DFT results

Calculations on a free-standing 2D crystal of Hf1 S4 Zr1 in C2/m, monoclinic (layer count 1) with vdW-DF-cx yield an ionization potential (IP) of 6.5 eV.
With r2SCAN+rVV10, we obtain for the (001) surface of Si4 Ti1 V1 in P2/c, monoclinic (4.1 Å thick film) (remark: doubtful: it includes the strain energy of another functional's geometry) an E_surf of 2.4 J m⁻².
With r²SCAN, we obtain for O_N in N2 Ta1 W1 in P-6m2, hexagonal (with 25% oxygen) a lattice parameter along the a axis of 2.893 angstrom, a c of 6.551 angstrom, an average nearest-neighbor distance at the 6-coordinate dopant site of 2.448 angstrom and a lattice volume change on a per-atom basis of 12.83 %.
Calculations on In_Sn in vacancy-ordered double perovskite cesium hexachlorostannate in Fm-3m, cubic (1-in-4 replacement) with GGA-PBE yield an energy of substitution of 1.6 eV.
With LAK, we obtain for V_Hg⁰ in Hg1 K1 Sb1 in P63/mmc, hexagonal (24-atom cell, chemical potentials of the pure elements) (remark: doubtful: it includes the strain energy of another functional's geometry) a formation energy of 0.6 eV.
Calculations on the (11-20) surface of Al1 Co1 Rh1 in P3m1, trigonal (6.7 Å thick film) with SevenNet-0 (machine-learned potential) yield an E_surf of 1.6 J m⁻².
With LDA, we obtain for the (11-20) surface of CsICl2 (cesium dichloroiodide) in R-3m, rhombohedral (9.0 Å thick film) an average nearest-neighbor distance of 2.764 angstrom, a film thickness (nucleus to nucleus) of 6.206 angstrom and a minimum atomic pair distance r_min of 2.532 angstrom.
Calculations on the (100) surface of Ge1 Si1 Ti2 in C2/m, monoclinic (4.3 Å thick film) with LDA yield a D(E) averaged from about 0.2 eV below to about 0.2 eV above EF of 0.580 states/eV per atom.
Calculations on W_V⁰ in N3 V1 W2 in P-6m2, hexagonal (calculated in a cell of 24 atoms) with r²SCAN yield a D(E) averaged from about 0.4 eV below to about 0.4 eV above EF of 0.466 states/eV per atom.
Calculations on the (100) surface of CoNi2Si6 in Immm (3.8 Å film) with LDA (remark: doubtful) yield a D(E) averaged from about 0.2 eV below to about 0.2 eV above EF of 0.343 states/eV per atom.
Calculations on the (10-10) surface of Pb2 Se1 Sn1 Te2 in P-3m1, trigonal (7.7 Å thick film) with GGA-PBEsol yield an ionization potential (IP) of 4.8 eV.
With SevenNet-0 (machine-learned potential), we obtain for the (11-20) surface of Ag1 In2 Ni1 Pd1 in P3m1, trigonal (4.4 Å thick film) an E_surf of 0.8 J m⁻².
With PBE+D3, we obtain for the (100) surface of beta-gallium oxide (6.1 Å thick film) (remark: doubtful: it includes the strain energy of another functional's geometry) an E_surf of 0.7 J m⁻².
Calculations on the (010) surface of Co1 Fe3 in Cmmm, orthorhombic (8.1 Å thick film) with GGA-PBE yield an E_surf of 2.4 J m⁻².
Calculations on K1 Na1 Te1 in F-43m, cubic with GGA-PBEsol yield a lattice parameter along the a axis of 7.716 angstrom, a theoretical density of 2.742 g cm⁻³, an average nearest-neighbor distance of 3.341 angstrom and an average distance d_avg from K to the 4 nearest atoms of 3.341 angstrom.
Calculations on the (11-20) surface of L11 PtPd in R-3m (9.6 Å film) with GGA-PBEsol yield an E_surf of 2.2 J m⁻².
With GGA-PBE, we obtain for the (010) surface of Ge1 Sb2 Sn1 Te5 in Cm, monoclinic (12.2 Å thick film) (remark: doubtful: it includes the strain energy of another functional's geometry) an E_surf of 0.1 J m⁻².
With GGA-PBEsol, we obtain for the (100) surface of TiNbSi2 in Immm (3.6 Å film) a D(E) averaged from about 0.2 eV below to about 0.2 eV above EF of 1.135 states/eV per atom.
With GGA-PBEsol, we obtain for Ca2 O6 Sc1 V1 in I4/m, tetragonal a static dielectric constant ε0 of 261.
Calculations on a film, in (001) orientation, of Cu1 Ni3 Pt2 (~12 Å thick ({101} of the parent tetragonal lattice), outermost Ni replaced by Pd) with LDA (remark: doubtful) yield a workfunction of 5.8 eV.
Calculations on O substituting for C (next to 2 Hf and 4 Ta) in HfTa3C4 in Pm-3m (1 in 16) with GGA-PBEsol yield a D(E) averaged from about 0.4 eV below to about 0.4 eV above EF of 0.310 states/eV per atom.
With rev-vdW-DF2, we obtain for a free-standing 2D crystal of S1 Te1 W1 in C2/m, monoclinic (layer count 1) an electron band mass of 0.61 m0.
With GGA-PBE, we obtain for Lu_Zr (site 1 of 2) in a sheet of Hf1 S8 Ta1 Zr2 (1-in-4 replacement) (remark: doubtful: it includes the strain energy of another functional's geometry) an energy of substitution of -0.5 eV.
With MACE-MPA-0 (machine-learned potential), we obtain for Nb1 W4 in Fmmm, orthorhombic a bulk modulus B0 of 329 GPa.
With r2SCAN+rVV10, we obtain for Ta substituting for W in ThWB4 in Cmmm (1 in 4) a D(E) averaged from about 0.4 eV below to about 0.4 eV above EF of 0.229 states/eV per atom.
With PET-OMat-S (machine-learned potential), we obtain for Mg2MnB6 in C2/m a formation energy from the elements of -0.2 eV atom⁻¹.
With GGA-PBE, we obtain for Au substituting for Mg (site 1 of 2) in MgZn2O3 in P3m1 (1 in 6) a lattice parameter along the a axis of 3.293 angstrom, a c of 15.97 angstrom, an average nearest-neighbor distance at the 4-coordinate dopant site of 2.262 angstrom and a lattice volume change on a per-atom basis of 1.782 %.
Calculations on V_Te⁰ in a sheet of Hf3 S2 Se2 Te2 (calculated in a cell of 27 atoms) with r²SCAN yield a D(E) averaged from about 0.4 eV below to about 0.4 eV above EF of 0.299 states/eV per atom.
With GGA-PBEsol, we obtain for the (110) surface of As2 Ga2 Sc1 Ta1 in F222, orthorhombic (4.4 Å thick film) a workfunction of 4.2 eV.
With r²SCAN, we obtain for the (10-10) surface of Pt1 Sn3 Te8 in P-3m1, trigonal (11.1 Å thick film) (remark: doubtful: it includes the strain energy of another functional's geometry) an E_surf of 0.4 J m⁻².
With r2SCAN+D3(BJ), we obtain for the (11-20) surface of Cu2 Ga1 O4 Sc1 in P-3m1, trigonal (4.6 Å thick film) an ionization potential (IP) of 4.3 eV.
With r2SCAN+D3(BJ)-ATM+SOC, we obtain for the (110) surface of Mo (molybdenum) in Im-3m, cubic (8.9 Å thick film) an E_surf of 3.4 J m⁻². As measured, Mo (bcc, Im-3m) has a mean surface energy of 2.2 J/m².